DFT results

With DFT-r2SCAN, we obtain for Ti2ZnN (space group P63/mmc) (+2.25% shear strain between [0001] and [11-20]) a D(E) averaged from about 0.2 eV below to about 0.2 eV above EF of 0.495 states/eV per atom, an E(ε) − E(0) of 1.851 meV atom⁻¹ and a τ_shear of 2.014 GPa. Calculations on tetragonal CoNi2Pd (space group P4/mmm) (on the lattice of CoPt2Pd) with DFT-PBEsol yield a mean NN distance of 2.603 Å and a ⟨dNN⟩ (Ni site, 12-fold coordination) of 2.698 Å. With optB86b-vdW, we obtain for ZrTiGe2O8 (space group I-4) (-1.2% biaxial strain in the (001) plane) a theoretical minimum direct band gap of 2.857 eV. Calculations on Ti5Pt (space group Cmmm) with PET-MAD-S 1.6 (machine-learned potential) (remark: without LO-TO splitting) yield an ω_max(Γ) of 258 cm⁻¹. With DFT-PBEsol, we obtain for monoclinic NaP3O8 (space group C2/m) (remark: without LO-TO splitting) an ω_max(Γ) of 1271 cm⁻¹. With PET-OMAD-S (machine-learned potential), we obtain for Mg6TiO8 (space group Fm-3m) a lowest optical-branch frequency at the BZ center (negative for an imaginary mode) of 193.2 cm⁻¹. With DFT-r2SCAN, we obtain for orthorhombic In6AsS4 (space group Cmcm) (remark: doubtful: it relaxed to a cell whose proportions differ from the given one's by over 8%) a heat of formation of -0.46 eV atom⁻¹. Calculations on Cd2Zn2Hg2S3Se3 (space group P1) with Stillinger-Weber (force field) yield a cell volume per atom of 24.6 Å^3/atom. With DFT-r2SCAN, we obtain for tetragonal LuAgSe2 (space group P-421m) a hole effective mass (harmonic mean over directions) of 0.531 mₑ, a modulus of rigidity (Hill average) of 30.89 GPa, a Hill Young's modulus EH of 80.16 GPa, an elastic stiffness coefficient c11 of 102.2 GPa and an elastic stiffness coefficient c12 of 47.93 GPa. Calculations on trigonal ordered W0.5Mo0.5STe (space group P-3m1) with DFT (LDA) (remark: doubtful: it includes the strain energy of another functional's geometry) yield a heat of formation of -0.57 eV atom⁻¹. With PBEsol+D3(BJ), we obtain for tetragonal ordered ZnS0.5Te0.5 (space group I-42d) an effective mass of electrons of 0.12 mₑ. With DFT-PBEsol, we obtain for MgZnSi (space group P63/mmc) a D(E) averaged from about 0.2 eV below to about 0.2 eV above EF of 0.204 states/eV per atom, a modulus of rigidity (Hill average) of 26.49 GPa, a Hill Young's modulus EH of 69.69 GPa, an elastic stiffness coefficient c11 of 151.1 GPa, an elastic stiffness coefficient c12 of 70.27 GPa and an elastic stiffness coefficient c13 of 38.87 GPa. With DFT-r2SCAN, we obtain for trigonal Al3As2Sb (space group P31m) a heat of formation of -0.47 eV atom⁻¹. With MACE-MPA-0 (machine-learned potential), we obtain for tetragonal CoAlGe (space group P42/mmc) a cell volume per atom of 14.8 Å^3/atom. With DFT-r2SCAN, we obtain for trigonal Ba3Ta2CrO9 (space group P-3m1) (+2% uniaxial strain along [0001]) a D(E) averaged from about 0.4 eV below to about 0.4 eV above EF of 0.152 states/eV per atom, a maximum spin magnetic moment on a single atom of 2.322 μ_B, an E(ε) − E(0) of 4.249 meV atom⁻¹ and an applied uniaxial stress (σ > 0 for tension) of 5.094 GPa. With optB88-vdW, we obtain for monoclinic AuSi4As2 (space group C2/m) (remark: doubtful: it includes the strain energy of another functional's geometry) a heat of formation of 0.20 eV atom⁻¹. Calculations on kesterite-type Cu2ZnSnS4 with PBEsol+D3(BJ) yield a theoretical minimum direct band gap of 0.205 eV. Calculations on Ga6N2P3As (space group Cm) with DFT-HSE06 yield a theoretical E_gap of 0.37 eV. Calculations on Cr3Co (space group Pm-3n) (+1.6% uniaxial strain along [001]) with DFT-PBEsol yield a magnetic moment of 0.34 Bohr magnetons per atom. Calculations on PuF3 (space group P63/mmc) with LDA+U yield a maximum spin magnetic moment on a single atom of 4.405 μ_B. Calculations on trigonal ordered Mo0.25W0.75S1.75Se0.25 (space group P3m1) with DFT (LDA) (remark: doubtful: it includes the strain energy of another functional's geometry) yield a heat of formation of -1.04 eV atom⁻¹. With SOGGA, we obtain for monoclinic AuZnInSe3 (space group Cm) a cell volume per atom of 25.1 Å^3/atom. With DFT-HSE06, we obtain for tetragonal TlLiZnS2 (space group I-4m2) an effective mass of electrons of 0.29 mₑ. With WC, we obtain for tetragonal Mo2Al3 (space group I4/mmm) a theoretical E_gap of 0.00 eV. With rVV10, we obtain for monoclinic SnReSSe3 (space group Pm) a cell volume per atom of 23.9 Å^3/atom. With DFT-PBEsol, we obtain for rhombohedral Nb4W2CoCu (space group R-3m) a D(E) averaged from about 0.2 eV below to about 0.2 eV above EF of 0.805 states/eV per atom, a spin polarization near the Fermi level of 19.59 %, a modulus of rigidity (Hill average) of 70.55 GPa, a Hill Young's modulus EH of 190.9 GPa, an elastic stiffness coefficient c11 of 318.8 GPa and an elastic stiffness coefficient c12 of 176.6 GPa. With DFT-r2SCAN, we obtain for rhombohedral Zr2Ta3Cr (space group R-3m) (-1.2% uniaxial strain along [1-100]) a cell volume per atom of 18.8 Å^3/atom. With DFT-HSE06, we obtain for tetragonal LiSbO2 (space group P4/nmm) a theoretical minimum direct band gap of 1.732 eV. Calculations on tetragonal Sr3PbS4 (space group P4/mmm) with DFT-PBEsol yield an elastic stiffness coefficient c13 of 18.51 GPa, an elastic stiffness coefficient c33 of 126.9 GPa, an elastic stiffness coefficient c44 of 21.67 GPa, a Voigt-Reuss-Hill Poisson ratio ν_VRH of 0.253, a longitudinal acoustic velocity (polycrystalline average) of 4.581 km s⁻¹ and a transverse sound velocity vt of the polycrystalline aggregate of 2.635 km s⁻¹. Calculations on orthorhombic C4H6I2N2Zn (space group Cmcm) (at 4 GPa) with DD-PBE0+SOC yield a theoretical minimum direct band gap of 5.612 eV. With r²SCAN-L, we obtain for CaLiSeF (space group P4/nmm) (on the lattice of SrLiSeF) a theoretical minimum direct band gap of 3.310 eV. With SevenNet-0 (machine-learned potential), we obtain for rhombohedral ordered Mg0.5Zn0.5ZrPt2 (space group R-3m) (R-3m order with 50% unlike pairs) a heat of formation of -0.85 eV atom⁻¹.